With SevenNet-0 (machine-learned potential), we obtain for tetragonal Li2Cu4BiAsO8 in No. 99 a modulus of rigidity (Hill average) of 16.85 GPa, a VRH-averaged elastic modulus E of 45.98 GPa, a C11 of 77.21 GPa, a C12 of 65.89 GPa, a C13 of 44.72 GPa and a C33 of 60.60 GPa.
Calculations on anti-CdI2-type Ti2O in No. 164 (-1.5% (0001) biaxial strain) with DFT (PBE) (remark: without LO-TO splitting) yield a highest Γ-point phonon frequency of 489 cm⁻¹.
Calculations on SnGe in R3m (+1.6% biaxial strain in the (0001) plane) with MACE-MPA-0 (machine-learned potential) yield a cell volume per atom of 29.8 Å³ per atom.
With DFT (PBE), we obtain for HfO2 in P6222 an E_f of -3.34 eV/atom. In experiments on HfO2 (phase not stated), the formation enthalpy is -266 kcal/mol (298 K).
Calculations on hexagonal Ta5P6 in No. 193 with DFT (PBEsol) yield a DOS within ~0.4 eV of EF of 0.397 states/eV per atom.
Calculations on rhombohedral BaSrNCl in No. 160 with WC yield a cell volume per atom of 24.6 Å³ per atom.
With SevenNet-0 (machine-learned potential), we obtain for rhombohedral CaFe2HfO6 in No. 155 a cell volume per atom of 11.4 Å³ per atom.
With DFT (PBE), we obtain for tetragonal ordered Sn0.5Ge0.5Pb7 in No. 115 a cell volume per atom of 42.2 Å³ per atom.
Calculations on zinc-blende CdS in No. 216 (+3% (001) biaxial strain) with GW (G₀W₀@PBE) yield a theoretical smallest direct gap of 1.605 eV. In experiments on unstrained CdS (zincblende, F-43m), the band gap is 2.4 eV (300 K, direct).
With DFT (r2SCAN), we obtain for rhombohedral ordered Sc0.5In0.5N in No. 166 an E_f of -1.03 eV/atom.
With DFT (PBEsol), we obtain for rhombohedral Hf2Zr2C3N in No. 166 (-1.2% (0001) biaxial strain) an out-of-plane strain ε⊥ for the (0001) orientation of 0.657 %.
With DFT (PBE), we obtain for Sn3SiO8 in Cmmm (+1% biaxial strain in the (100) plane) a maximum first-shell bond length around oxygen of 2.068 Å and an out-of-plane strain ε⊥ for the (100) orientation of -0.416 %.
With MACE-MPA-0 (machine-learned potential), we obtain for InSe in I4/mcm a cell volume per atom of 29.3 Å³ per atom.
Calculations on monoclinic Hf2NbTiSi4 in No. 6 with DFT (PBEsol) yield an average nearest-neighbor distance at the 7-coordinate Nb site of 2.691 Å.
With DFT (PBEsol), we obtain for monoclinic Sn2Ge2SeTe3 in No. 8 (remark: doubtful: the gap is so narrow that the bands may be inverted) a reciprocal of the direction-averaged inverse hole effective mass of 0.319 m_0.
With SevenNet-l3i5 (machine-learned potential), we obtain for cubic CdAg2Sn in No. 225 a cell volume per atom of 21.0 Å³ per atom.